{"formula": "Al2NP", "sg": "R3m, no. 160", "case": "substitutional Te on the P site, 1 of 7 replaced", "xc": "DFT-PBE", "lattice parameter along the a axis [angstrom]": 3.511, "unit-cell parameter c [angstrom]": 17.72, "average bond length at the dopant site (4 nearest neighbors) [angstrom]": 2.551, "atomic volume change ΔΩ/Ω_0 [%]": 2.965}
{"formula": "Na2CoRuO4", "sg": "C2/m", "case": "(010) surface, 6.1 Å film", "xc": "DFT-PBE", "surface energy γ [J/m^2]": 1.03}
{"formula": "o-HfO2 (100)", "sg": "Pca21, no. 29", "case": "5.3 Å thin film", "xc": "HSE06@PBE", "theoretical band gap E_g [eV]": 5.88, "observed": "bulk HfO2 (phase not stated): band gap 6.07 eV"}
{"formula": "AgAl", "sg": "P-6m2, no. 187", "xc": "MACE-MPA-0 (machine-learned potential)", "formation energy [eV per atom]": -0.05}
{"formula": "ordered InSe0.5S0.5", "sg": "P3m1, no. 156", "case": "2D sheet, layer count 2", "xc": "PBE+D3(BJ)", "directional harmonic mean hole mass ⟨1/m_h*⟩⁻¹ [m_0]": 2.648}
{"formula": "Ga3Nb3N8", "sg": "Pm, no. 6", "case": "substitutional Zn on the Ga site (site 2 of 3), 1 of 6 replaced", "xc": "PW91", "remark": "doubtful", "total spin magnetic moment of the cell [μB]": 0.903}
{"formula": "LiTlGe (10-10)", "sg": "P63mc, no. 186", "case": "15.6 Å thin film", "xc": "DFT-PBE", "vacuum work function [eV]": 3.79}
{"formula": "CdHfO3 (001)", "sg": "C2/m, no. 12", "case": "7.1 Å thin film", "xc": "DFT-PBE", "ionisation energy [eV]": 6.19}